Q: What does r²SCAN ΔSCF give for a Ga atom (neighbours O at 1.95, 1.97, 1.97, 1.98, 2.02 and 2.07 Å; nearest metal Ga at 2.84 Å; 3.64 Å from the defect) at an O vacancy (charge +2; the missing O was bonded to 1 In and 2 Ga; nearest metals In at 2.1 Å, Ga at 2.3 Å, Ga at 2.5 Å, Ga at 2.6 Å and Ga at 3.5 Å) in a-InGaZnO (In:Ga:Zn = 2:3:1) (remark: not checked against measurements; a learned potential made the glass; without the cell's charged background, about 0.2 eV higher per unit of positive charge)?
A: The Ga 2p XPS binding energy shift vs. the mean over Ga atoms in the defect-free film is -0.41 eV.

Task: estimate the LAK ΔSCF on r²SCAN geometries result for a Ga atom (with a share of the trapped electrons; neighbours O at 1.86, 1.93 and 1.97 Å; nearest metal In at 2.76 Å; 3.13 Å from the defect) at interstitial H (charge -1; as a hydroxyl; nearest metals Zn at 2.5 Å, Ga at 2.8 Å, In at 2.8 Å, In at 3.0 Å and In at 3.0 Å) in amorphous In-Ga-Zn oxide (In:Ga:Zn = 2:1:1) (remark: not checked against measurements; a learned potential made the glass; it may ionize in a larger cell; metals trap two of the electrons, and in HSE06 such forms are almost never as stable as charge +1; without the cell's charged background, about 0.2 eV higher per unit of positive charge).
Answer: Ga 2p XPS binding energy shift vs. the mean over Ga atoms in the defect-free film -0.53 eV

Task: estimate the HSE06 ΔSCF on r²SCAN geometries result for a Ga atom (neighbours O at 1.86, 1.87, 1.89, 1.92 and 2.13 Å; nearest metal Ga at 2.88 Å; 2.5 Å from the defect) at interstitial H (charge +1; as a hydroxyl; nearest metals Ga at 2.5 Å, In at 2.6 Å, In at 2.7 Å, In at 2.9 Å and Ga at 2.9 Å) in amorphous InGaZnO4 (remark: not checked against measurements; a learned potential made the glass; includes a lasting rearrangement of the glass; without the cell's charged background, about 0.2 eV higher per unit of positive charge).
Answer: Ga 2p XPS binding energy shift vs. the mean over Ga atoms in the defect-free film 0.10 eV

Task: estimate the HSE06 ΔSCF result for a Ga atom (bonded to 3 O at 1.82 to 1.94 Å and 1 In at 2.59 Å; 1.5 Å from the defect's centre; 2.4 Å into the amorphous InGaZnO4 from the interface) at an O vacancy (charge 0; 1.3 Å into the amorphous InGaZnO4 from the interface) in a stack of all-amorphous SiO2-on-InGaZnO4 stack (remark: atoms' shifts narrowly missed their lab check; one small model of the interface; includes a wider rearrangement of the stack).
Answer: XPS binding-energy shift of Ga 2p from the same atom's defect-free value -0.76 eV

Task: estimate the r²SCAN ΔSCF result for a Ga atom (neighbours O at 1.82, 1.86 and 1.96 Å; H at 1.61 Å; nearest metal Ga at 2.86 Å; 1.61 Å from the defect) at interstitial H (charge -1; as H on metal; nearest metals Ga at 1.6 Å, Ga at 2.0 Å, Ga at 2.8 Å, In at 3.2 Å and In at 3.2 Å) in amorphous InGaO_x (In/Ga = 1/1) (remark: not checked against measurements; a learned potential made the glass; usually not the lowest form at this charge; without the cell's charged background, about 0.2 eV higher per unit of positive charge).
Answer: Ga 2p XPS binding energy shift vs. the mean over Ga atoms in the defect-free film -0.22 eV

Q: What does HSE06 ΔSCF on r²SCAN geometries give for a Ga atom (with a share of the trapped electrons; neighbours O at 1.86, 1.90 and 1.98 Å; nearest metal Ga at 2.36 Å; 3.91 Å from the defect) at an O vacancy holding one H (charge -1; as H on metal; the missing O was bonded to 3 Ga; nearest metals Ga at 1.6 Å, Ga at 1.9 Å, Ga at 2.4 Å, Ga at 3.2 Å and Ga at 3.5 Å) in amorphous Ga2O3 (remark: not checked against measurements; a learned potential made the glass; metals trap two of the electrons, and in HSE06 such forms are almost never as stable as charge +1; without the cell's charged background, about 0.2 eV higher per unit of positive charge)?
A: The Ga 2p XPS binding energy shift vs. the mean over Ga atoms in the defect-free film is -0.30 eV.

Q: What does r²SCAN ΔSCF give for the As_i defect in zinc-blende gallium arsenide (space group F-43m) (charge +1, atom: Ga with 4 As at 2.45 to 2.51 Å, 4.2 Å from the defect) (remark: such values missed their lab check, which had only other elements; one k-point can split like atoms by about 0.3 eV)?
A: The E_B(Ga 2p) − E_B(Ga 2p, perfect crystal) is 0.31 eV, the initial-state component of the gallium 2p XPS chemical shift, referenced to the defect-free host is 0.34 eV and the screening contribution to the Ga 2p binding-energy shift with respect to the pristine crystal is -0.03 eV.

Q: What does r²SCAN ΔSCF give for a Ga atom (with a share of the trapped electrons; neighbours O at 1.88, 1.92 and 1.93 Å; nearest metal Zn at 2.35 Å; 3.33 Å from the defect) at interstitial H (charge -1; as a hydroxyl; nearest metals Ga at 2.4 Å, Zn at 2.4 Å, Ga at 2.7 Å, Ga at 2.9 Å and Ga at 2.9 Å) in amorphous GaZnO_x (Ga/Zn = 2/1) (remark: not checked against measurements; a learned potential made the glass; metals trap two of the electrons, and in HSE06 such forms are almost never as stable as charge +1; includes a lasting rearrangement of the glass; without the cell's charged background, about 0.2 eV higher per unit of positive charge)?
A: The Ga 2p XPS binding energy shift vs. the mean over Ga atoms in the defect-free film is -0.79 eV.

Task: estimate the r²SCAN ΔSCF result for a Ga atom (with a share of the trapped electrons; neighbours O at 1.88, 1.89 and 1.90 Å; nearest metal Ga at 2.56 Å; 1.6 Å from the defect) at an O vacancy (charge 0; the missing O was bonded to 2 Ga and 1 Zn; nearest metals Ga at 1.6 Å, Ga at 1.6 Å, Zn at 2.9 Å, Zn at 3.4 Å and Zn at 3.4 Å) in amorphous GaZnO_x (Ga/Zn = 1/2) (remark: not checked against measurements; a learned potential made the glass; includes a lasting rearrangement of the glass).
Answer: Ga 2p XPS binding energy shift vs. the mean over Ga atoms in the defect-free film -0.19 eV

Q: What does r²SCAN ΔSCF give for the P_N–N_i complex in wurtzite gallium nitride (charge +1, atom: Ga with 3 N at 1.87 to 2.26 Å, 1 P at 2.11 Å and 2 Ga at 2.59 to 2.62 Å, part of the defect) (remark: such values missed their lab check, which had only other elements)?
A: The E_B(Ga 2p) − E_B(Ga 2p, perfect crystal) is 0.70 eV, the initial-state component of the gallium 2p XPS chemical shift, referenced to the defect-free host is 1.11 eV and the screening contribution to the Ga 2p binding-energy shift with respect to the pristine crystal is -0.41 eV.

Q: What does r²SCAN ΔSCF on HSE06 geometries give for a Ga atom (bonded to 4 N at 1.93 to 1.96 Å; 1.7 Å into the GaN from the interface at the N face (000-1) of GaN) in a stack of Al2O3/GaN(0001) (remark: atoms' shifts narrowly missed their lab check; one small model of the interface; the glass has partly ordered)?
A: The Ga 2p CLS vs. mean BE inside GaN is 0.12 eV.

Q: What does LAK ΔSCF on r²SCAN geometries give for a Ga atom (with a share of the trapped electrons; neighbours O at 1.85, 1.93 and 1.98 Å; nearest metal Ga at 2.41 Å; 4.66 Å from the defect) at interstitial H (charge -1; as a hydroxyl; nearest metals Ga at 2.4 Å, Zn at 2.5 Å, Zn at 2.5 Å, In at 2.5 Å and Zn at 2.6 Å) in a-InGaZnO (In:Ga:Zn = 2:1:3) (remark: not checked against measurements; a learned potential made the glass; it may ionize in a larger cell; metals trap two of the electrons, and in HSE06 such forms are almost never as stable as charge +1; includes a lasting rearrangement of the glass; without the cell's charged background, about 0.2 eV higher per unit of positive charge)?
A: The Ga 2p XPS binding energy shift vs. the mean over Ga atoms in the defect-free film is -0.79 eV.

Task: estimate the r²SCAN ΔSCF on HSE06 geometries result for a Ga atom (bonded to 3 O at 1.86 to 1.90 Å and 1 N at 1.96 Å; bonded to the added N; 0.3 Å into the amorphous InGaZn4O7 from the interface) at an O vacancy with added NH (charge +4; 0.4 Å into the amorphous InGaZn4O7 from the interface) in a stack of all-amorphous HfO2-on-InGaZn4O7 stack (remark: atoms' shifts narrowly missed their lab check; one small model of the interface; includes a wider rearrangement of the stack; atoms move off their sites; the passivant doesn't stay bonded at the defect).
Answer: ΔE_B(Ga 2p) referenced to the average line position inside the a-InGaZn4O7 layer without the defect 0.40 eV

Q: What does HSE06 ΔSCF on r²SCAN geometries give for a Ga atom (with a share of the trapped electrons; neighbours O at 1.87, 1.91 and 1.92 Å; nearest metal In at 2.66 Å; 1.61 Å from the defect) at an O vacancy (charge 0; the missing O was bonded to 3 In and 1 Ga; nearest metals Ga at 1.6 Å, In at 1.8 Å, In at 2.4 Å, In at 2.7 Å and In at 3.4 Å) in a-InGaZnO (In:Ga:Zn = 3:1:1) (remark: not checked against measurements; a learned potential made the glass)?
A: The Ga 2p XPS binding energy shift vs. the mean over Ga atoms in the defect-free film is -0.27 eV.

Task: estimate the r²SCAN ΔSCF result for the nearest metal to an H on metal at an O vacancy holding two H (charge 0) in amorphous GaZnO_x (Ga/Zn = 5/1) (remark: not checked against measurements; a learned potential made the glass).
Answer: Ga 2p BE shift vs. the defect-free film's Ga mean (average of 4 Ga sites) -0.05 eV, minimum Ga 2p core-level binding-energy shift over 4 Ga sites (relative to the Ga mean in the defect-free film) -0.27 eV, Ga 2p core-level shift (CLS) from the mean Ga 2p BE of the defect-free film, maximum across the 4 sites that are Ga 0.14 eV and site-to-site variation (1σ) in the Ga 2p core-level shift across the 4 sites where the atom in question is Ga 0.23 eV

Task: estimate the HSE06 ΔSCF on r²SCAN geometries result for a Ga atom (with a share of the trapped electrons; neighbours O at 1.82, 1.85 and 2.00 Å; nearest metal Ga at 2.53 Å; 1.67 Å from the defect) at an O vacancy (charge 0; the missing O was bonded to 1 In, 2 Ga and 1 Zn; nearest metals Ga at 1.6 Å, Ga at 1.7 Å, Zn at 1.8 Å, In at 2.8 Å and Ga at 3.2 Å) in a-InGaZnO (In:Ga:Zn = 1:3:6) (remark: not checked against measurements; a learned potential made the glass).
Answer: Ga 2p XPS binding energy shift vs. the mean over Ga atoms in the defect-free film -0.12 eV